Calculated properties

1. Cd<sub>3</sub>HgS<sub>4</sub> (Amm2): DFT (r2SCAN) enthalpy of formation -0.64 eV atom⁻¹
2. Bi2Sb2SeTe5 (C2/m), Mn substituting for Bi, 1 in 6: r2SCAN+D3(BJ) unit cell dimension a 7.372 angstrom, b lattice parameter 4.252 angstrom, c lattice constant 20.54 angstrom, mean distance between the dopant and its 6 nearest neighbours 2.816 angstrom, relative change in mean atomic volume -2.812 %
3. TaCo (P63/mmc): r2SCAN+rVV10 electronic DOS in a window of about ±0.4 eV centered on the Fermi energy 1.094 states/eV per atom
4. Nb<sub>4</sub>WMo<sub>5</sub> (P4/mmm): DFT (PBEsol) electronic DOS in a window of about ±0.4 eV centered on the Fermi energy 0.595 states/eV per atom
5. Sc<sub>4</sub>InN<sub>3</sub> (P6<sub>3</sub>/mmc), neutral antisite Sc on the In sublattice (Sc<sub>In</sub>), calculated in a cell of 48 atoms: r2SCAN+SOC electronic DOS in a window of about ±0.4 eV centered on the Fermi energy 0.357 states/eV per atom
6. BaPtAs<sub>2</sub>O<sub>8</sub> (C2/m), neutral O vacancy (V<sub>O</sub>) (site 2 of 3), calculated in a cell of 36 atoms: hybrid DFT (HSE06) computed maximum gap around the Fermi energy 3.304 eV, computed gap between the highest occupied and lowest unoccupied levels 3.304 eV
7. DyAgCu<sub>4</sub> (F-43m), Fe atom occupying a Cu lattice site (Fe<sub>Cu</sub>), 1 out of 16: DFT (PBEsol) unit cell dimension a 7.029 angstrom, mean distance between the dopant and its 6 nearest neighbours 2.478 angstrom, relative change in mean atomic volume -0.021 %
8. VFe<sub>2</sub>Pt<sub>9</sub> (P4/mmm), neutral vanadium vacancy (Vac<sub>V</sub>), 48-atom host supercell, chemical potentials taken from the elemental phases: SOGGA11 (remark: doubtful: it includes the strain energy of another functional's geometry) defect formation enthalpy ΔH<sub>f</sub> 2.39 eV
9. Ga6AlSb7 (Cm), neutral Ga vacancy (site 6 of 6), 42-atom cell: DFT (r2SCAN) largest atomic spin magnetic moment 0.144 Bohr magnetons
10. Zr<sub>4</sub>PtCu, (100)-cut slab, around 10 Å in thickness: DFT (PBEsol) computed energy gap 0.00 eV
11. La<sub>3</sub>Pd (Pnma): hybrid DFT (HSE06) electronic DOS in a window of about ±0.4 eV centered on the Fermi energy 0.959 states/eV per atom
12. InGaS<sub>3</sub> (P6<sub>1</sub>): hybrid DFT (HSE06) (remark: doubtful: it includes the strain energy of another functional's geometry) enthalpy of formation -0.73 eV atom⁻¹
13. Na<sub>2</sub>SnI<sub>2</sub>Cl<sub>2</sub> (Cmmm): DD-r2SCANH computed energy gap 3.33 eV
14. AsP<sub>3</sub> (Cm), freestanding sheet, layer number N = 1: HSE06+D3(BJ) computed energy gap 2.53 eV
15. Sc<sub>5</sub>Bi<sub>4</sub>Te(1 0 0) surface (I4/m), t<sub>film</sub> = 9.3 Å: hybrid DFT (HSE06) electronic DOS in a window of about ±0.2 eV centered on the Fermi energy 0.312 states/eV per atom
16. ZrTi<sub>4</sub>(1 0 1) surface (I4/m), t<sub>film</sub> = 10.5 Å: HSEsol electronic DOS in a window of about ±0.2 eV centered on the Fermi energy 1.006 states/eV per atom